DFT results

We ran DFT-PBEsol on TiTaNb2N4 (P4mm) and found that its density of states within about 0.2 eV of the Fermi energy is 0.435 states/eV per atom, its shear modulus (VRH average) is 156.5 GPa, its Hill Young's modulus EH is 404.9 GPa, its elastic constant C11 is 536.5 GPa, its elastic constant C12 is 298.8 GPa and its elastic constant C13 is 184.3 GPa.
When intermetallic Co₂Cu₂Al (I4/mmm, no. 139) is calculated with DFT-PBEsol, the density of states within about 0.2 eV of the Fermi energy is 1.033 states/eV per atom, the spin polarization around the Fermi energy is -59.82 % and the largest atomic spin magnetic moment is 0.658 μB.
When intermetallic Zr₆PtPd(100) surface (I4/mmm, no. 139) (4.7 Å thick layer) is calculated with DFT-r2SCAN (remark: doubtful), the density of states within about 0.2 eV of the Fermi energy is 0.919 states/eV per atom.
When intermetallic Fe₂Pd₈Al(001) surface (C2/m, no. 12) (17.4 Å thick layer) is calculated with DFT-PBEsol, the density of states within about 0.2 eV of the Fermi energy is 0.725 states/eV per atom, the spin polarization around the Fermi energy is -45.03 % and the largest atomic spin magnetic moment is 3.336 μB.
When ordered LaGa₀.₅Al₂.₅(010) surface (Amm2, no. 38) (16.5 Å thick layer) is calculated with rev-vdW-DF2 (remark: doubtful), the density of states within about 0.2 eV of the Fermi energy is 0.505 states/eV per atom.
When intermetallic Ti₂Ag(101) surface (I4/mmm, no. 139) (11.3 Å thick layer) is calculated with HISS, the density of states within about 0.2 eV of the Fermi energy is 0.432 states/eV per atom.
When Al₂CNTa₄(112̄0) surface (P3̄m1, no. 164) (7.5 Å thick layer) is calculated with DFT (LDA), the density of states within about 0.2 eV of the Fermi energy is 0.625 states/eV per atom.
When intermetallic BaIrPtGa₂(100) surface (P4/nmm, no. 129) (8.7 Å thick layer) is calculated with optB88-vdW, the density of states within about 0.2 eV of the Fermi energy is 0.433 states/eV per atom.
We ran DFT-PBEsol on PdAgF4 (C2/m) and found that its density of states within about 0.2 eV of the Fermi energy is 0.442 states/eV per atom, its shear modulus (VRH average) is 12.74 GPa, its Hill Young's modulus EH is 35.98 GPa, its VRH Poisson's ratio is 0.412, its polycrystalline P-wave velocity is 3.917 km/s and its transverse acoustic velocity vT in polycrystalline form is 1.513 km/s.
When intermetallic W₅Ag₂ (C2/m, no. 12) is calculated with SG4, the density of states within about 0.2 eV of the Fermi energy is 0.520 states/eV per atom.
When intermetallic Pt₂Ni₃Al₅(101) surface (P4/mmm, no. 123) (8.7 Å thick layer) is calculated with BEEF-vdW, the density of states within about 0.2 eV of the Fermi energy is 0.448 states/eV per atom.
We ran DFT-PBEsol on a slab cut parallel to the (001) plane of scandium bismuth telluride (Sc₃BiTe₂) (~12 Å thick, indexed on the ordered crystal's axes, outermost Te replaced by S) and found that its density of states within about 0.2 eV of the Fermi energy is 0.902 states/eV per atom.
When intermetallic TaPt₅(100) surface (Cmmm, no. 65) (9.8 Å thick layer) is calculated with EV93, the density of states within about 0.2 eV of the Fermi energy is 0.776 states/eV per atom.
We ran DFT-PBEsol on Cu₂GeS₃(010) surface (Imm2, no. 44) (11.0 Å thick layer) and found that its density of states within about 0.2 eV of the Fermi energy is 0.077 states/eV per atom.
We ran DFT-HSE06 on a (001) film of VCuAl (about 8 Å thick, with Ag for the outermost Cu) and found that its density of states within about 0.2 eV of the Fermi energy is 0.476 states/eV per atom.
We ran DFT-PBEsol on La2CuSi (R3m) and found that its density of states within about 0.2 eV of the Fermi energy is 0.657 states/eV per atom, its average Fermi velocity is 3.843 10⁵ m/s, its shear modulus (VRH average) is 31.97 GPa, its Hill Young's modulus EH is 79.98 GPa, its elastic constant C11 is 128.7 GPa and its elastic constant C12 is 35.15 GPa.